Calculated properties

Compound & Symmetry & Theory & Energy separation between the spin-up and spin-down valence band maxima [eV] & Spin splitting between the conduction band edges [eV] \\
\hline
Fr2LiPuI6 & Fm-3m, cubic & r²SCAN+U & 0.20 & 1.77 \\
K2TaBr6 & P21/c, monoclinic & r²SCAN+rVV10 & 2.42 & 0.42 \\
CmHP4O12 & P-1, triclinic & r2SCAN meta-GGA & 1.07 & 0.77 \\
EuYSi4N7 & P63mc & r2SCAN meta-GGA & 2.44 & 0.12 \\
KFe3(SO4)2(OH)6 & R-3m & r²SCAN+U & 0.47 & 0.20 \\
RbPu2Cl5 & I4/mcm, tetragonal & r²SCAN+U & 4.76 & 1.06 \\
Li4MnV3O8 & C2/m & r²SCAN+U & 0.22 & 0.16 \\
Na2NbF6 & P42/mnm & r2SCAN meta-GGA & 5.35 & 0.51 \\